Computed values

an O vacancy with added H near the interface of amorphous Al2O3 on amorphous SiO2, 2.6 Å into the amorphous Al2O3 from interface 1 by r2SCAN (remark: one site in one model; a metastable level in HSE06; the glass itself may hold the carrier; the passivant doesn't stay bonded at the defect; the same calculation in HSE06 missed its lab check) -> +2/+1 trap level above the valence band edge of amorphous Al2O3 0.03 eV